Computed values

- nickel monoaluminide [Pm-3m, cubic], vacancy-mediated migration of Sn, Al sublattice, paired with V_Al, rich limits at the elemental references or the onset of spontaneous vacancy formation, other compounds not considered: PBEsol on r²SCAN geometries (remark: the same calculation in r2SCAN missed its lab check; an upper bound; diffusion in real samples may be far faster) activation energy of diffusion with equilibrium vacancies (Ni-rich) 2.59 eV, activation energy of diffusion with equilibrium vacancies (Al-rich) 3.71 eV
- gas-phase reaction B(NEtMe)3 → B(NHMe)(NEtMe)2 + C2H4: ωB97M(2)//PBE0-D3(BJ) (remark: not checked against measurements) activation enthalpy at 298 K (one step) 291.0 kJ/mol
- O on N's site in a stack of amorphous HfO2 between TiN(001) electrodes, electrode plane in contact with the oxide, interface 1, first shell of 5 Ti, defect coverage 8.6×10¹³ cm⁻²: DFT (PBEsol) (remark: one site in one model; not checked against measurements) formation energy at the electrode's Fermi level (against O2 molecules and N2 molecules) -2.30 eV
- hydroxylated α-cristobalite SiO2(101) (single silanols, 4.9 OH/nm²), surface Si atom (bonded to 3 O, and to O of the adsorbate; 1.4 Å below the adsorbate-free surface's top heavy atom) beside reacted atomic O (turned into HO2 (with OH from the slab, on Si)), areal coverage of 0.61 per square nanometer: r²SCAN ΔSCF on r²SCAN+rVV10 geometries (remark: its lab check passed, but had no case like this; other products may be lower) core-level Si 2p3/2 binding energy (from the vacuum level of the adsorbate-free surface, calibrated to one measured line) 108.66 eV, core-level Si 2p3/2 binding-energy shift (relative to the substrate's own line) 0.01 eV, initial-state part of the Si 2p3/2 shift (relative to the substrate's own line) -0.03 eV, final-state (screening) part of the Si 2p3/2 shift (relative to the substrate's own line) 0.04 eV
- surface reaction cyclo[C(CHCH3)CHCHCHCH](ads) → cyclo[C(CHCH2)CHCHCHCH](ads) + H(ads) on Ir(111): r²SCAN+rVV10//rev-vdW-DF2 (remark: not checked against measurements) reaction energy (each species adsorbed separately) -0.17 eV
- amorphous Si3N4 with 4.3 NH2 and 4.3 NH per nm², reaction Ru(tmm)(CO)3 → Ru(tmm)(CO)2* + CO (Ru(tmm)(CO)3 = tricarbonyl(trimethylenemethane)ruthenium) at a full inhibitor layer of trichloro(propyl)silane (bound by Si(nPr)Cl3 + H* → SiC3H7Cl2* + HCl; 2.6 per nm²), 1.16 nm² cell, gas at 10 Pa: transition-state theory on rev-vdW-DF2//r²SCAN+rVV10 (remark: not checked against measurements; a higher saddle may lie on the way; from a constrained structure, not a true saddle; its edge-sharing tetrahedra may be unusually reactive; one patch of a glass that a learned potential made; the slab has a lower form; with estimated vibrations) log10 of the net rate per site in s⁻¹, ignoring competing reactions (150 °C) -24.9, log10 of the net rate per site in s⁻¹, ignoring competing reactions (250 °C) -20.2, log10 of the net rate per site in s⁻¹, ignoring competing reactions (350 °C) -17.0
- amorphous oxide with a metal composition of In:Ga:Zn = 1:3:6, O atom (bonded to 1 Ga and 2 Zn; 2.96 Å from the defect) at an O vacancy holding one H (charge +1; as H on metal; the missing O was bonded to 1 Ga and 3 Zn; nearest metals Zn at 1.7 Å, Zn at 1.9 Å, Zn at 2.2 Å, Ga at 2.9 Å and Zn at 2.9 Å): DFT (r2SCAN) (remark: such values missed their lab check; a learned potential made the glass) quadrupole coupling C_Q of ¹⁷O 5.55 MHz, field-gradient asymmetry η 0.33
- O-deficient, Zn-doped monoclinic ZrO2 (P21/c), 9.38% of cation sites holding Zn and 4.69% of O sites empty for charge neutrality, σ = 0, single SQS configuration, Zr29Zn3O61: DFT-LDA mean static permittivity (at fixed strain) 19.1, lowest principal static permittivity (at fixed strain) 16.8, middle principal static permittivity (at fixed strain) 20.0, highest principal static permittivity (at fixed strain) 20.4
- gaseous BF(OH2), name: aquafluoroboron: PBE0-D3(BJ)//ωB97X-D3(BJ) (remark: not checked against measurements) anion vertical detachment energy (the anion is in loosely held pieces) 1.45 eV
- HCN* → CH* + N* on the Al-terminated Al3Ta(110) surface: RPBE//rev-vdW-DF2 activation barrier from the adsorbed reactant 0.65 eV, energy of the transition state relative to the gas-phase reactant 0.07 eV
- the aqueous oxidation of the Si-Si bond of SiH2(SiH3)-SiH3 (a cluster model of silicon) by Cl2, 3 further explicit waters, etchant at 1 mol/L, one-step oxidation: DLPNO-CCSD(T)/CBS//B3LYP-D4 plus ωB97M-V/SMD solvation (remark: this method missed its lab check) Gibbs energy barrier at 25 °C (largest rise from the reactants or any minimum reached first) 103.2 kJ/mol, log10 of the Eyring rate per bond in s⁻¹ (25 °C, 1 mol/L of etchant) -5.3
- one added water molecule (whole or as two hydroxyls) in amorphous InGaZnO4 of low density (5.53 g/cm³), at a site beside a void where it rests at charge 0 as two hydroxyls, with O bonded to Zn at 1.92 Å, In at 2.13 Å, and O bonded to Zn at 1.89 Å, Zn at 1.93 Å, Fermi level at the conduction band minimum, against water vapour: HSE06 (relaxed in HSE06) (remark: a learned potential made the glass; not checked against measurements, and a related check on crystals missed; without dispersion; one site in one model) formation energy (charge 0) -0.82 eV
- the reaction MoO2Cl2* → MoO2Cl* + Cl* on Mo(321) precovered with 10.8 H per nm², 1.11 nm² cell: r²SCAN+rVV10//rev-vdW-DF2 (remark: the same calculation in rev-vdW-DF2 missed its lab check on clean surfaces' barriers; a pose with a barely broken bond is lower; an adsorbed state may be short-lived; it may split as it lands; the layer rearranges into a higher form than its reference, and a lower one may exist; the top lies below the separated reactants or products) activation barrier from the adsorbed reactant -0.07 eV
- Co(CO)(NO)⁻ + H2O channel of dissociative attachment to Co(CO)(NO)(OH2) in the gas phase: CCSD(T)//ωB97X-D3(BJ) (remark: not checked against measurements; some of this molecule's thresholds have a large triples correction) thermochemical threshold energy at 0 K -0.57 eV
- surface-hydroxylated (0001) α-Al2O3 (areal density of bridging OH = 15.3 nm⁻²), surface O atom (bonded to H and 2 Al, and to Br of the adsorbate; donating 2 H bonds to O; 0.1 Å above the adsorbate-free surface's top heavy atom) beside intact adsorbed BrF3, areal coverage of 0.73 per square nanometer: PBEsol ΔSCF on r²SCAN+rVV10 geometries (remark: its lab check passed, but had no case like this) core-level O 1s binding energy (from the vacuum level of the adsorbate-free surface, calibrated to one measured line) 536.16 eV, core-level O 1s binding-energy shift (relative to the substrate's own line) 1.82 eV
- amorphous indium zinc oxide (In:Zn = 1:1) with self-trapped holes forming a peroxide defect of charge +2, on atoms within a few Å of an O site at the VBM, initial bond lengths O–Zn 1.95, 1.97, 2.16 Å and O–In 2.17 Å: hybrid DFT (HSE06) (remark: a learned potential made the glass; not checked against measurements, and a related check on crystals missed; one site in one model) transition level below conduction band (+2/0) 0.91 eV, transition level above valence band (+2/0) 0.96 eV
- gas-phase reaction V(NtBu)(NEt2)3 → V(NtBu)(NEt2)2 + NEt2: ωB97M-V//PBE0-D3(BJ) (remark: not checked against measurements) bond dissociation enthalpy at 298 K 264.9 kJ/mol, Gibbs energy of reaction at 298 K and 1 bar 196 kJ/mol, Gibbs energy of reaction at 500 K and 1 bar 149 kJ/mol, Gibbs energy of reaction at 700 K and 1 bar 103 kJ/mol
- otherwise H-terminated Si(001)-(2×1), reaction SiH4(g) → SiH3* + H* (dissociative adsorption) at the two atoms of one dimer (bare Ge and bare Ge), in-plane supercell area 2.36 nm²: HSE06-D3(BJ)//r²SCAN+rVV10 (remark: r2SCAN+rVV10 missed its lab check on barriers) activation barrier (from the adsorbed state) 0.54 eV, transition-state energy (relative to the separated reactants) 0.14 eV, reverse barrier 2.06 eV, overall barrier (largest rise from any state to a later one) 0.54 eV
- reaction MoO2Cl2* + SiCl3* → MoO2Cl* + SiCl4* on Si-terminated hexagonal MoSi2(10-11): optB88-vdW//rev-vdW-DF2 (remark: the same calculation in rev-vdW-DF2 missed its lab check; the surface itself rearranges; close to its periodic image, so may depend on the cell's size; only an estimate, as no saddle converged; further bonds break past the saddle) activation barrier from the separately adsorbed reactants 0.72 eV
- non-crystalline Si2N2O, reaction Si-N + HBr → Si-Br + H-N of one molecule with one Si-N bond, averaged over 3 representative bonds: r²SCAN on r²SCAN+rVV10 geometries (remark: the same calculation in r2SCAN+rVV10 missed its lab check on reaction energies; a learned potential made the glass; many such bonds gave no path; at some sites the attacked bond doesn't fully break) reaction energy (from the free gas and the empty glass, negative if favourable) 2.31 eV
- magnesium oxide, N_O center, charge 0, spin 1/2, about D3d symmetry, nucleus: N with 6 Mg at 2.13 to 2.14 Å, part of the defect and with the most spin: r²SCAN on HSE06 geometries (remark: in a test radical the isotropic part was over 25% off the all-electron value) isotropic ¹⁴N hyperfine coupling a 33.5 MHz, axial ¹⁴N hyperfine coupling b (A∥ = a + 2b) 35.4 MHz
- amorphous oxide with a metal composition of In:Ga:Zn = 3:1:1, Ga atom (neighbours O at 1.83, 1.83 and 1.92 Å; nearest metal In at 3.05 Å; 1.63 Å from the defect) with the most spin in its sphere at an O vacancy (charge +1; the missing O was bonded to 2 In, 1 Ga and 1 Zn; nearest metals Ga at 1.6 Å, In at 2.2 Å, In at 2.3 Å, Zn at 2.6 Å and Ga at 3.2 Å): HSE06 on r²SCAN geometries (remark: a learned potential made the glass; the structure isn't a minimum in HSE06; it may ionize in a larger cell; this form is never the stable one in HSE06) net s spin on the atom (in its PAW sphere) 0.115 electrons, net p spin on the atom (in its PAW sphere) 0.101 electrons, net d spin on the atom (in its PAW sphere) 0.005 electrons
- stepped Si(001)-2x1:H surface, SB steps, rebonded edge structure, reaction AsH3(g) + H* → AsH2* + H2(g) (exchange with a surface group; the two bonds swap partners) at a surface Si atom that is rebonded to a step, in-plane supercell area 4.73 nm²: RPBE//r²SCAN+rVV10 (remark: not checked against measurements; a lower path may exist) activation barrier (from the adsorbed state) 1.96 eV, transition-state energy (relative to the separated reactants) 2.10 eV, reverse barrier (from the adsorbed products) 2.22 eV, overall barrier (largest rise from any state to a later one, desorption included) 2.10 eV
- the reaction CoCp2* → Co(cyclo[CCHCHCHCH])(Cp)* + H* on Al/Co-terminated CoAl(110): rev-vdW-DF2 (remark: this method missed its lab check) energy of the transition state relative to the gas-phase reactant -1.28 eV
- InP (F-43m) at a substitutional Te doping level of 7.3×10²⁰ cm⁻³ (P-site dopant fraction x = 3.7%), periodically arranged neutral impurities, cell dimensions from r2SCAN+rVV10 for the undoped crystal, no spin-orbit interaction: LAK on r²SCAN geometries (remark: the same calculation in HSE06 missed its lab check; the sampled k-points may miss some valleys) rise of the absorption edge (undoped host with as many electrons in jellium) 0.917 eV, optical effective mass (undoped host with as many electrons in jellium) 0.302 m_e, unscreened plasma energy (undoped host with as many electrons in jellium) 1.82 eV
- aqueous cleavage of the In-O bond of In(OH)2(H2O)-OSi(OH)3 (a cluster model of a silicate of In) by acid hydrolysis with H3O⁺, hydrolysis in 1 M etchant with 3 extra explicit solvent waters: PBE0-D3(BJ)/SMD//B3LYP-D4 (remark: this method missed its lab check; includes the metal's uptake of water; the metal may hold too few waters; forms with a further bridge, which can be much lower, were left out) Gibbs energy of the reactant complex relative to the separated reactants (25 °C) -47.2 kJ/mol, Gibbs energy of the transition state relative to the separated reactants (In-O breaks, 25 °C) -10.5 kJ/mol, Gibbs energy of the product complex relative to the separated reactants (25 °C) -23.9 kJ/mol
- fluorine incorporated in place of oxygen in an amorphous Ga-Zn-O network (Ga-to-Zn ratio of 5 to 1), O site originally coordinated by three Ga at 1.82, 1.84 and 1.95 Å, Fermi level at the CBM, relative to ½F2 and ½O2: DD-PBE0 (remark: a learned potential made the glass; not checked against measurements; one site in one model; may include the glass's own relaxation) formation energy (charge +1) 1.11 eV
- isolated slab with 8 metal-atom layers built from bulk ferroelectric Pca21 ZrO2 in the (110) orientation, polar c axis, +1.5% in-plane biaxial strain, unpassivated: HSE06 on r²SCAN+rVV10 geometries (remark: this method missed its lab check; the k-mesh can miss a band edge) ionisation energy (from the bulk band edge, mean of both faces) 6.77 eV
- surface reaction SiF2CH3_ads → CH3_ads + SiF2_ads on tetragonal WSi2(112), Si termination: rev-vdW-DF2 (remark: this method missed its lab check; only an estimate, as no saddle converged) activation barrier from the adsorbed reactant 0.90 eV
- wz-Al0.75Sc0.25N with Si and compensating vacancies on 12.5% and 4.17% of the cation lattice sites, respectively, zero stress, single Al28Sc12Si6N48 SQS, homogeneous polarization switching via the nonpolar h-BN-like phase: DFT (r2SCAN) (remark: the same calculation in r2SCAN+rVV10 missed its lab check; real films switch at far lower fields) intrinsic coercive field from the path's steepest slope (forward) 21.9 MV/cm, intrinsic coercive field from the path's steepest slope (backward) 22.5 MV/cm
- o-phase HfO2(100) on an amorphous Al2O3 layer, O atom (bonded to 2 Al at 1.87 to 1.92 Å and 2 Hf at 2.17 to 2.21 Å; 0.4 Å into the orthorhombic HfO2 from the interface) in a stack: HSE06 ΔSCF (remark: atoms' shifts narrowly missed their lab check; one small model of the interface) core-level O 1s binding-energy shift (relative to the mean line inside the orthorhombic HfO2) 0.61 eV
- the gas-phase dissociative electron attachment e⁻ + TaCl(OH) → Ta(OH) + Cl⁻: ωB97M-V//ωB97X-D3(BJ) (remark: not checked against measurements; a ground state's spin is unsure) thermochemical threshold energy at 0 K 1.44 eV